Simulation summary

compound & system & functional & remark & result \\
\hline
H$_{2}$* → 2 H* on C$_{6}$H$_{6}$-precovered Mo(110) (2.3 C$_{6}$H$_{6}$/nm²) & lateral cell area: 1.75 nm² & harmonic transition-state theory on r2SCAN+rVV10//rev-vdW-DF2 & the same calculation in rev-vdW-DF2 missed its lab check on clean surfaces' barriers & log₁₀(k_−1/s⁻¹), reverse step, per site with θ = 1 for each reacting adsorbate, T = 300 °C 4.4; log10 of the reactive sticking probability at 300 °C, assuming no blocking by the layer 0.0 \\
elementary step SiH$_{2}$(CH$_{3}$)$_{2}$* + * → SiH$_{2}$CH$_{3}$* + CH$_{3}$* on Cu(111) & - & harmonic transition-state theory on RPBE//rev-vdW-DF2 & only an estimate, as no saddle converged & log₁₀(k_−1/s⁻¹), reverse step, per site with θ = 1 for each reacting adsorbate, T = 300 °C 8.8; log10 of the reactive sticking probability at 300 °C -16.7 \\
the reaction SiC* → C* + Si* on Si-terminated CoSi2(111) & - & harmonic transition-state theory on optB88-vdW//rev-vdW-DF2 & the same calculation in rev-vdW-DF2 missed its lab check on barriers; the surface itself rearranges & log₁₀(k_−1/s⁻¹), reverse step, per site with θ = 1 for each reacting adsorbate, T = 300 °C 8.0 \\
NH$_{3}$* + Br* → NH$_{2}$* + HBr* on Al-terminated Al$_{3}$Ta(110) & - & harmonic transition-state theory on rev-vdW-DF2 & this method missed its lab check on barriers & log₁₀(k_−1/s⁻¹), reverse step, per site with θ = 1 for each reacting adsorbate, T = 300 °C 9.4 \\